At the r2SCAN+rVV10 level, the band of the Si-O stretch of O bonded to Hf and Si (mixed with the Hf-O stretch of O bonded to Hf and Si; one mode per cell) at the reacting site before the step O-HfI3* + H2O → O-HfI2(OH)* + HI (earlier: HfI4 binds at O-H and loses I as HI) on α-cristobalite SiO$_{2}$(101) surface with 4.9 single silanol groups per nm² (cell area 1.6 nm²) shows a mean bond distance of the stretching bonds of 1.622 Å, a longitudinal Cartesian force constant between the bonded atoms of 22.3 eV/Å² and a portion of the band attributable to the stated motion of 52 %.